Computed values

HSE predicts that Li2(OH)Cl (space group P4mm) has a calculated band gap of 7.05 eV.

r2SCAN+rVV10 gives Ca2BeOsN4 (space group I-4) (no spin) a calculated band gap of 0.00 eV.

HSE gives PdBr2 (space group C2/m) a calculated band gap of 1.64 eV.

HSE gives NpBiBa2O6 (space group C2/m) a calculated band gap of 2.91 eV.

r²SCAN gives CoFe3Si4 (space group R3) (spin-paired calculation) a calculated band gap of 0.00 eV.

r2SCAN+rVV10 predicts that SnThLa2Te3 (space group Cc) has a calculated band gap of 0.00 eV.

HSE gives K2Be(SO4)2 (space group P-4) a calculated band gap of 7.05 eV.

Measurements on Tl2O3 (avicennite, Ia-3) find a band gap of 1.6 eV. HSE predicts that Tl2O3 (space group Pnma) has a calculated band gap of 0.35 eV.